Q: What does r2SCAN+U+rVV10 give for monoclinic CdMnI$_{4}$ (C2/m, no. 12)?
A: The volume is 35.0 Å³ per atom.